## W$_{8}$AlB$_{3}$ [P422]
r2SCAN results
remark: doubtful: the cell and its end members may not have kept one structure
mixing energy relative to W$_{2}$B and W$_{2}$Al in the I4/mcm structure: 44.13 meV per atom